## monoclinic HfO2 (P21/c), Si on Hf's site next to interstitial N, charge 0, spin 1/2, about C1 symmetry, nucleus: Hf with 7 O at 2.00 to 2.19 Å, 3.07 Å from the atom with the most spin
DD-PBE0 on HSE06 geometries results
remark: this charge is never the stable one; the isotropic part lacks core polarization
isotropic hyperfine coupling constant of ¹⁷⁷Hf: 20.0 MHz
¹⁷⁷Hf anisotropic hyperfine parameter b (A∥ = a + 2b): 2.56 MHz